Computed values

Q: What does HSE06+D3(BJ) give for VTaCTe2 (space group P3m1)?
A: The lowest optical phonon at the zone centre (negative if imaginary) is 89.08 cm⁻¹.

Q: What does PET-MAD-S 1.6+D3(BJ) (machine-learned potential) give for BiCd2GeP3Si (space group P1)?
A: The lowest optical phonon at the zone centre (negative if imaginary) is 45.08 cm⁻¹.